Computed values

[rSCAN] ZrVN2 in R-3m, on the lattice of ZrTiN2: computed VBM–CBM gap = 0.00 eV
[PBEsol] CsHgMoS4 (cesium mercury molybdenum sulfide) in F-43m, #216: computed VBM–CBM gap = 0.00 eV
[r²SCAN] Ge3SnSe2Te2 in Pmmm: computed VBM–CBM gap = 0.00 eV
[HSE06@PBE] 14H-SiC: computed VBM–CBM gap = 2.75 eV [experiment: SiC (phase not stated): band gap 2.9 eV]